crystal & system & method & remark & ratio of the interatomic potential to the unscreened nuclear Coulomb repulsion at 1 Å & ratio of the interatomic potential to the unscreened nuclear Coulomb repulsion at 1.1 Å \\
\hline
an isolated pair of neutral Ta and Hg atoms & lowest electronic state found, the interaction energy over the bare nuclei's repulsion & scalar-relativistic r2SCAN & not checked against measurements & 0.00381 & 0.00263 \\